Calculated properties

CCSD(T)//ωB97X-D3(BJ) gives the gas-phase ligand scrambling BH(CH3)2 + BH3 → 2 BH2CH3 (remark: not checked against measurements) a Δ_rH(298 K) of 0.8 kJ mol⁻¹.